Calculated properties

Calculations on BaCo3V2O8(OH)2 (R-3m) with r2SCAN+U yield a magnetic moment of 0.0 μ_B/atom.
Calculations on V2Cu3Sb4 (P6_3/mmc) with r²SCAN yield a DOS at EF with SOC of 0.29 per eV per atom.
Calculations on LaY2 (C2/m) with r²SCAN yield a ⟨q_Bader⟩(La) of -0.01 e and a ⟨q_Bader⟩(Y) of 0.11 e.
With r²SCAN, we obtain for AgPa2NbO8 (I-4) a CBM effective mass of 6.20 mₑ.
With HSE06, we obtain for Cr2P3 (C2/m) a calculated band gap of 0.0 eV.
With r²SCAN, we obtain for Ba2GdRuO6 (Fm-3m) a number of 5p electrons per barium atom in filled states of 5.9, an occupied Ba 5p band centre relative to the VBM of -11.51 eV, a number of 5d electrons per gadolinium atom in filled states of 1.4, an occupied Gd 5d band centre relative to the VBM of -3.23 eV, a number of 4f electrons per gadolinium atom in filled states of 7.1 and an occupied Gd 4f band centre relative to the VBM of -2.53 eV.
Calculations on LaScPt2Ga (I-4m2) with r²SCAN yield a number of 5d electrons per platinum atom in filled states of 8.9, a band center ε_5d − EF of occupied Pt states of -3.74 eV, a number of 4s electrons per gallium atom in filled states of 1.3, a band center ε_4s − EF of occupied Ga states of -6.81 eV, a number of 4p electrons per gallium atom in filled states of 2.4 and a band center ε_4p − EF of occupied Ga states of -3.05 eV.
With HSE06, we obtain for C10H20Cl2N2O2Si2 (P2_1/c) a calculated band gap of 5.9 eV.
With r²SCAN, we obtain for RbCdBe2F8 (C2/m) a CBM effective mass of 25.00 mₑ.
Calculations on MgFe3O(PO4)3 (P2_1/m) with r2SCAN+U yield an average volume per atom of 12 Å^3/atom.
With r²SCAN, we obtain for Nb4MoRh5 (Pmmm) a shear modulus of 89.1 GPa, a modulus of elasticity of 238 GPa, a Poisson ratio of 0.34, a crystal density of 10.6 g/cc, a B of 244 GPa and a universal anisotropy of 1.7.
Calculations on CuZn2GeSe4 (I-42m) with r²SCAN yield a volume-normalised absorption cross-section of a small spherical particle in water over 400–700 nm of 7.0 μm²/μm³ and a volume-normalised absorption cross-section of a small spherical particle in water over 700–1350 nm of 4.7 μm²/μm³.
With r²SCAN, we obtain for Rb2HgF6 (Fm-3m) a calculated minimum direct energy gap of 1.16 eV and a calculated band gap with SOC of 1.05 eV.
Calculations on K2CdFeO4 (I-4) with r2SCAN+U yield an enthalpy of formation of -1.5 eV atom⁻¹.
Calculations on RaTiTeO6 (P-31c) with r²SCAN yield a nearest-neighbour bond length d(Te–O) of 1.93 angstrom, a nearest-neighbour bond length d(Ti–O) of 1.97 angstrom and a nearest-neighbour bond length d(Ra–O) of 2.79 angstrom.
With r²SCAN, we obtain for SrFe2P4 (I4/mmm) a nearest-neighbour bond length d(Fe–P) of 2.15 angstrom and a nearest-neighbour bond length d(Sr–P) of 3.12 angstrom.
Calculations on C24H36CoN2O8 (P1) with r2SCAN+rVV10 yield a Co-site Vzz of -13.3 ×10²¹ V/m², an EFG asymmetry parameter η at the Co site of 0.75, a Co quadrupolar coupling constant CQ (absolute value) of 135 MHz and a Co NQR frequency ν_NQR (highest line) of 27.1 MHz.
With r²SCAN, we obtain for CaReO4Cl (C2/m) a Re quadrupolar coupling constant CQ (absolute value) of 22.8 MHz, a Re NQR frequency ν_NQR (highest line) of 6.74 MHz, a Cl-site Vzz of -2.33 ×10²¹ V/m², an EFG asymmetry parameter η at the Cl site of 0.81, a Cl quadrupolar coupling constant CQ (absolute value) of 4.61 MHz and a Cl NQR frequency ν_NQR (highest line) of 2.54 MHz.
Calculations on ScHf2AgN (P4/mmm) with r²SCAN yield a Sc-site Vzz of -5.43 ×10²¹ V/m², an EFG asymmetry parameter η at the Sc site of 0.00, a Sc quadrupolar coupling constant CQ (absolute value) of 28.9 MHz, a Sc NQR frequency ν_NQR (highest line) of 6.19 MHz, a Hf-site Vzz of -35.1 ×10²¹ V/m² and an EFG asymmetry parameter η at the Hf site of 0.29.
Calculations on Ra2LuCmO6 (Fm-3m) with r²SCAN yield a magnitude of the Cm spin magnetic moment with spin-orbit coupling of 4.95 Bohr magnetons and a total spin mag. moment incl. SO coupling of 4.85 μB per formula unit.
Calculations on Na2SnO3 (C2/m) with r²SCAN yield a splitting of the top two valence bands of 0.00 eV.
With r²SCAN, we obtain for Ta3CoAl2N (Fd-3m) a d ln μ/d ln V of the magnetic moment μ of 5.65 and a B of 226 GPa.
With r²SCAN, we obtain for LaNiSb2 (P4/nmm) a La-site Vzz of -2.51 ×10²¹ V/m², an EFG asymmetry parameter η at the La site of 0.00, a La quadrupolar coupling constant CQ (absolute value) of 12.5 MHz, a La NQR frequency ν_NQR (highest line) of 2.68 MHz, a Ni-site Vzz of 0.70 ×10²¹ V/m² and an EFG asymmetry parameter η at the Ni site of 0.00.
With r²SCAN, we obtain for Sr2Pd4ZnGe3 (P-4m2) a density of states at the Fermi level of 0.51 per eV per atom.
With r2SCAN+rVV10 shifted to the HSE06 gap, we obtain for C16H12F4N2 (P2_1/c) a refractive index at 589 nm in a direction 17° from the a axis of 1.53, a refractive index at 589 nm for light polarized along b of 1.85 and a n (λ = 589 nm, E at 11° to c) of 2.12.
Calculations on Ca3Ag2Al (P4/mmm) with r²SCAN yield a density of states at the Fermi level of 0.61 per eV per atom.
Calculations on Sc3CP (Cmcm) with r²SCAN yield a 44 component of the elastic stiffness tensor in Voigt notation of 77.9 GPa, a 55 component of the elastic stiffness tensor in Voigt notation of 82.9 GPa and a 66 component of the elastic stiffness tensor in Voigt notation of 92.1 GPa.
Calculations on PdCrTiO6 (P4_2nm) with r²SCAN yield an enthalpy of formation of -2.0 eV atom⁻¹.
With r²SCAN, we obtain for LaCu9Zn2 (I4_1/amd) a partial DOS of La 5d states at EF per eV and La atom of 1.27, a partial DOS of La 4f states at EF per eV and La atom of 0.10, a partial DOS of Cu 3d states at EF per eV and Cu atom of 0.12 and a partial DOS of Zn 3d states at EF per eV and Zn atom of 0.009.
With r2SCAN+rVV10, we obtain for RaSr2P2 (P-3m1) a CBM effective mass of 0.73 mₑ.
With r2SCAN+rVV10, we obtain for NaLi2BiBr6 (R3) a conduction-band density-of-states effective mass of 1.2 mₑ, an effective density of states for electrons at T = 300 K of 3.3e+19 per cm³, a ΔE to next CB of 0.33 eV, a valence-band hole effective mass of 2.1 mₑ, a valence band DOS mass of 5.8 mₑ and an effective density of states in the valence band at 300 K of 3.5e+20 per cm³.
With r2SCAN+rVV10, we obtain for Pb3Po2At2 (C2/m) a number of 6s electrons per lead atom in filled states of 2.0, an occupied Pb 6s band centre relative to the VBM of -7.93 eV, a number of 6p electrons per lead atom in filled states of 1.8, an occupied Pb 6p band centre relative to the VBM of -2.99 eV, a number of 6p electrons per polonium atom in filled states of 4.3 and an occupied Po 6p band centre relative to the VBM of -1.85 eV.